DFT-HSE06 run on 4H-SiC (space group P63mc), C on Si's site next to a vacancy of Si, 4H polytype, charge -3, spin 1/2, on the hexagonal site of Si and the quasi-cubic site of Si, about Cs symmetry, nucleus: C with 1 C at 1.69 Å and 3 Si at 1.92 to 1.95 Å, 2.74 Å from the atom with the most spin finished: isotropic ¹³C hyperfine coupling a = 24.0 MHz, axial ¹³C hyperfine coupling b (A∥ = a + 2b) = 4.41 MHz, net spin on the atom (in its Voronoi cell) = 0.041 electrons, net s spin on the atom (in its PAW sphere) = 0.004 electrons, net p spin on the atom (in its PAW sphere) = 0.024 electrons